Calculated properties

PBEsol predicts that tetragonal Rb4GaI5(100) surface (space group I4) (5.6 Å thick layer) has an electron affinity χ of 2.3 eV.

HSEsol predicts that tetragonal Rb2RuCl5Br(100) surface (space group I4mm) (14.1 Å thick layer) has an electron affinity χ of 5.6 eV.

BEEF-vdW gives the (10-10) surface plane of trigonal In2S (diindium sulfide) (space group P31m) (17.1 Å thick layer) an electron affinity χ of 4.1 eV.

HSE06@PBE predicts that the (100) surface plane of stishovite (silicon(IV) oxide) (space group P4_2/mnm) (4.2 Å thick layer) has an electron affinity χ of 3.5 eV. In the lab, SiO2 (phase not stated) shows an electron affinity of 0.9 eV.

SOGGA gives a free-standing 2D crystal of BiSb2GaSe6 an electron affinity χ of 4.7 eV.

r2SCAN+rVV10 predicts that the (100) surface of SnGe2 (space group C2/m) (9.0 Å film, hydrogen-capped) has an electron affinity χ of 4.1 eV.

r2SCAN+D3(BJ) gives a free-standing 2D crystal of monoclinic ordered MoS0.6Se1.4 (space group Cm) (N = 2 layers) (remark: doubtful) an electron affinity χ of 4.2 eV.

EV93 predicts that the (101) surface of Ba3Lu2O6 (space group I4/mmm) (8.4 Å film) has an electron affinity χ of 1.5 eV.

r2SCAN+D3(BJ) predicts that a free-standing 2D crystal of trigonal Ag2HfCl6 (space group P-31m) (1 layer thick) has an electron affinity χ of 4.1 eV.

r2SCAN gives the (11-20) surface of SrIn2P2 (space group R-3m) (4.1 Å film) an electron affinity χ of 2.5 eV.

optPBE-vdW gives a slab cut parallel to the (100) plane of Sr2NiO3Cl (film thickness ~8 Å) an electron affinity χ of 4.8 eV.

HSE06 predicts that monoclinic Mg2HfO4(100) surface (space group C2/m) (15.8 Å thick layer) has an electron affinity χ of 1.8 eV.

HISS predicts that hexagonal CaZnPH(11-20) surface (space group P6_3mc) (6.0 Å thick layer) has an electron affinity χ of 2.8 eV.

HSE06 gives the (101) surface plane of tetragonal FeIn2Se4 (iron diindium tetraselenide) (space group I-42m) (10.3 Å thick layer) (remark: doubtful: this k-mesh is coarse for a metal) an electron affinity χ of 4.6 eV.

r2SCAN gives trigonal SrMg2F6(10-11) surface (space group P-31m) (13.6 Å thick layer) an electron affinity χ of 1.4 eV.

HSE06 gives the (010) surface of Pb2HgS3 (space group C2/m) (14.8 Å film) an electron affinity χ of 4.0 eV.

HSE06 gives monoclinic ordered PbS0.2Te0.8(010) surface (space group C2/m) (9.0 Å thick layer) an electron affinity χ of 3.5 eV.

HSEsol predicts that the (100) surface of AlSiP3 (space group Pnma) (5.9 Å film) (remark: doubtful: the cells may differ in a second way, such as a distortion that only some of them made, so their differences needn't come from the stated change) has an electron affinity χ of 3.9 eV.

r2SCAN predicts that the (110) surface plane of orthorhombic Cu2GeSe3 (copper germanium selenide) (space group Cmc2_1) (11.7 Å thick layer) has an electron affinity χ of 4.4 eV.

LDA gives trigonal BaZn2Sb2(10-11) surface (space group P-3m1) (10.5 Å thick layer) an electron affinity χ of 3.7 eV.

TM predicts that Rh2O3(II)-type gallium sesquioxide(010) surface (5.0 Å thick layer) has an electron affinity χ of 5.1 eV. Measurements on Ga2O3 (C2/m) find an electron affinity of 4 eV.

HSE06 gives the (010) surface plane of monoclinic TaO2 (tantalum(IV) oxide) (space group P2_1/c) (7.2 Å thick layer) an electron affinity χ of 3.5 eV.

HSE12s predicts that a sheet of VPt3S2Se6 (space group Pm) (2 layers) (remark: doubtful) has an electron affinity χ of 5.1 eV.

PBEsol predicts that alpha-cristobalite beryllium difluoride(001) surface (space group P4_12_12) (9.9 Å thick layer) has an electron affinity χ of 2.5 eV.

PBEsol+D3(BJ) gives tetragonal BaSe2S(100) surface (space group P-42_1m) (10.6 Å thick layer) an electron affinity χ of 3.9 eV.

r2SCAN predicts that orthorhombic CsTlCu2Cl4(100) surface (space group I222) (14.7 Å thick layer) has an electron affinity χ of 2.7 eV.

LDA predicts that a neutral Te vacancy (3-fold site) in a sheet of Te2Se (48-atom cell) (remark: doubtful: the cells may differ in a second way, such as a distortion that only some of them made, so their differences needn't come from the stated change) has an electron affinity χ of 5.0 eV.

r2SCAN gives the (100) surface of YInV2O8 (space group I-4m2) (10.5 Å film) an electron affinity χ of 4.7 eV.

HSE06 predicts that a free-standing 2D crystal of H2P2ZrO6 has an electron affinity χ of 1.6 eV.

N12-SX predicts that the (11-20) surface of Cd3ZnS2Te2 (space group P3m1) (10.7 Å film) has an electron affinity χ of 3.5 eV.

r2SCAN+D3(BJ) gives a sheet of GaCl (space group C2/m) (1 layer) an electron affinity χ of 3.8 eV.

HSE06 gives the (010) surface of Zr2N2O (space group C2/m) (8.5 Å film) an electron affinity χ of 2.6 eV.